According to HSE06, a vanadium substitutional on tantalum in M'-YTaO4 (1/4 substitution) has a length of lattice vector a of 5.067 Å, a cell parameter along the b axis of 5.447 Å, a lattice parameter c of 5.269 Å, a mean distance between the dopant and its 6 nearest neighbours of 1.943 Å and a ΔV_atom/V_atom of -1.781 %.

At the GGA-PBEsol level, a silver substitutional on nickel (Ag(Ni)) (site 2 of 4) in tetragonal Mn2Fe5Ni7 (P4/mmm, #123) (dopant: Ag, 14.3%) shows a length of lattice vector a of 2.490 Å, a lattice parameter c of 25.30 Å, a mean distance between the dopant and its 12 nearest neighbours of 2.685 Å and a ΔV_atom/V_atom of 4.917 %.

At the r²SCAN level, monoclinic Hf3Ti2TaN6 (C2/m, #12) shows a length of lattice vector a of 5.424 Å, a cell parameter along the b axis of 9.400 Å, a lattice parameter c of 5.379 Å, a density of 11.52 g/cm3, a mean distance to the closest neighbouring atom of 2.187 Å and a lattice parameter β (conventional cell) of 109.6 degrees.

According to GGA-PBEsol, trigonal Mo3MnAl2C2 (P3m1, #156) has a length of lattice vector a of 2.966 Å, a lattice parameter c of 13.09 Å, a density of 7.003 g/cm3, a mean distance to the closest neighbouring atom of 2.213 Å and a minimum atomic pair distance r_min of 1.941 Å.

According to HSE06, an arsenic substitutional on selenium (As(Se)) in rhombohedral Li3TaSSe3 (R3m, #160) (1/12 substitution) has a length of lattice vector a of 8.764 Å, a lattice parameter c of 10.93 Å, a mean distance between the dopant and its 4 nearest neighbours of 2.712 Å and a ΔV_atom/V_atom of 0.301 %.

At the r²SCAN level, tetragonal ZrFeGa5 (P4/mmm, #123) shows a length of lattice vector a of 4.082 Å and a lattice parameter c of 6.687 Å.

According to r²SCAN, orthorhombic Pb5SSe2Te2 (Imm2, #44) has a length of lattice vector a of 4.434 Å, a cell parameter along the b axis of 6.314 Å, a lattice parameter c of 22.21 Å, a density of 7.910 g/cm3, a mean distance to the closest neighbouring atom of 3.077 Å and a minimum atomic pair distance r_min of 2.996 Å.

According to r²SCAN, orthorhombic Ir2NiCu2Al5 (Amm2, #38) has a length of lattice vector a of 2.958 Å, a cell parameter along the b axis of 4.184 Å, a lattice parameter c of 20.89 Å, a density of 9.057 g/cm3, a mean distance to the closest neighbouring atom of 2.531 Å and a minimum atomic pair distance r_min of 2.467 Å.

At the r²SCAN level, a chromium substitutional on tungsten (Cr(W)) in cubic Ta2WMn (Fm-3m, #225) (dopant: Cr, 12.5%) shows a length of lattice vector a of 6.272 Å, a mean distance between the dopant and its 8 nearest neighbours of 2.678 Å and a ΔV_atom/V_atom of -0.963 %.

At the r²SCAN level, tetragonal La12AgAl3 (P4/mmm, #123) shows a length of lattice vector a of 4.986 Å and a lattice parameter c of 19.94 Å.

According to r²SCAN, monoclinic Ba4Sn2Bi5 (P2/m, #10) has a length of lattice vector a of 8.274 Å, a cell parameter along the b axis of 5.158 Å, a lattice parameter c of 9.914 Å, a density of 7.221 g/cm3, a mean distance to the closest neighbouring atom of 3.261 Å and a lattice parameter β (conventional cell) of 95.37 degrees.

At the HSE06 level, trigonal ZrGe2O6 (P-31m, #162) shows a length of lattice vector a of 4.861 Å, a lattice parameter c of 4.570 Å, a density of 5.905 g/cm3, a mean distance to the closest neighbouring atom of 1.911 Å and a minimum atomic pair distance r_min of 1.884 Å.